Simulation summary

crystal	system	method	remark	electrode scavenging energy for this O, substituting an interior N that is pushed to or towards the interface, negative if favorable [eV]
O vacancy in TiN(001)/a-Al2O3/TiN(001)	interface 2, a-Al2O3 side, 5.3 Å from the electrode's surface plane, site bonded to 3 Al, 8.6×10¹³ /cm²	r2SCAN	one site in one model; not checked against measurements	5.67